Computed values

r²SCAN+rVV10 run on AgLaP2S6 (monolayer, CuInP2S6-type), downward-pointing dipole, relaxed from a polar starting structure (remark: this method missed its lab check; another form is lower than the polar one) finished: height of the mobile cation above the layer's middle = 0.886 Å